Computed values

* osmium monosilicide (Pm-3m): r²SCAN DOS_bulk(E_F) 0.127 states/(eV atom)